At the RPBE level, a (1 1 0)-oriented surface of chalcopyrite AgGaS<sub>2</sub> (remark: relaxed again to a volume 9% larger than its try's) shows an adsorption energy of C by RPBE of 4.42 eV.